DFT results

Crystal; Space group; System; Method; 4ph share of the total scattering rate of heat-carrying phonons in a PBEsol phonon BTE calculation at room temperature [%]; Phonon mean free path at 50% cumulative lattice thermal conductivity at room temperature (BTE, PBEsol) [nm]
NiO; Fm-3m, No. 225; temperature: 300, grain: 20; GGA-PBEsol; 10.0; 11.4
Heusler SnTiRu2; Fm-3m, No. 225; temperature: 300; GGA-PBEsol; 4.9; 28.8
WSr3O6; P43, No. 78; temperature: 300; GGA-PBEsol; 8.2; 28.6
ordered Hg0.25Cd0.75Se; P-43m, No. 215; temperature: 300; GGA-PBEsol; 43.5; 31.6
AuCdCuSiTe4; I-4, No. 82; temperature: 300; GGA-PBEsol; 25.7; 57.8